Simulation summary

Compound	Space group	Theory	Remark	Energy of formation [eV/atom]
ordered Mg₀.₅Cd₀.₅CoO₂	R3m, no. 160	hybrid DFT (HSE06)	not the ground state; doubtful: it includes the strain energy of another functional's geometry	-1.65
InLa₂CaN	P4/mmm, no. 123	PET-OMat-S (machine-learned potential)	-	-0.88
Li₅NaTePo₂	Imm2, no. 44	DFT (PBEsol)	-	-0.87
Ga₃Sc₄N₇	R3m, no. 160	r2SCAN+SOC	doubtful: it includes the strain energy of another functional's geometry	-1.30
Ir₃AlTa	Cmcm, no. 63	optB88-vdW	doubtful: it includes the strain energy of another functional's geometry	-0.58
Al₆Ga₃Zr₂Hf	Fmmm, no. 69	DFT (PBEsol)	-	-0.50
PdCs₂H₆	Fm-3m, no. 225	r2SCAN+SOC	doubtful: it includes the strain energy of another functional's geometry	-0.29
ordered SrZnInAl₁.₅Ga₀.₅	C2, no. 5	r2SCAN+rVV10	-	-0.34
InAuTe₂	I-42m, no. 121	PBEsol+SOC	doubtful: it includes the strain energy of another functional's geometry	-0.14
Pb₅Al₆	R-3c, no. 167	DFT (LDA)	doubtful: it includes the strain energy of another functional's geometry	0.29
Cr4AlInB4	C2/m	DFT (r2SCAN)	-	-0.19
HgW₈	I4/mmm, no. 139	DFT (LDA)	-	0.28
GaCo₃Mg₂	R-3m, no. 166	DFT (r2SCAN)	-	-0.16
TaNbMo10	C2/m	MS-B86bl	doubtful: it includes the strain energy of another functional's geometry	-0.07
Nb₄Ti₂C₃	P-3m1, no. 164	DFT (PBEsol)	-	-0.58
Cu₅Zr	F-43m, no. 216	DFT (LDA)	-	-0.15
Mg₅OTe₄	I-4m2, no. 119	DFT (r2SCAN)	-	-1.26
AlGa₃NSb₃	Pm, no. 6	DFT (PBEsol)	-	-0.04
LaCaSi₂	Amm2, no. 38	BLYP	-	-0.58
Ni₂ZrMg	Fm-3m, no. 225	r2SCAN-L	-	-0.33
BiSn₂SbTe₅	R3m, no. 160	LAK	doubtful: it includes the strain energy of another functional's geometry	-0.10
CaGeO	P4/nmm	DFT (PBEsol)	-	-1.74
Ca₈BaAs₅P	P1, no. 1	DFT (r2SCAN)	-	-1.36
ordered ZrSe₁.₇₅S₀.₂₅	Cm, no. 8	rVV10	-	-1.36
ordered PbS₀.₅Se₀.₂₅Te₀.₂₅	C2/m, no. 12	DFT (PBEsol)	-	-0.49
LuYSi₂O₇	C2, no. 5	r2SCAN+D3(BJ)-ATM	-	-3.53
Ga₃AlSiO₈	Cm, no. 8	DFT (LDA)	doubtful: it includes the strain energy of another functional's geometry	-2.66
Pb₂SnO₆	C2/m, no. 12	DFT (LDA)	doubtful: it includes the strain energy of another functional's geometry	-1.42
TcCsF₆	Fm-3m, no. 225	DFT (PBEsol)	-	-2.31
Hg₆MgSe₆Te	R3m, no. 160	DFT (LDA)	-	-0.29
SnAg₄Mg	F-43m, no. 216	DFT (PBEsol)	-	-0.07
W₂GeC	P6₃/mmc, no. 194	hybrid DFT (HSE06)	-	0.19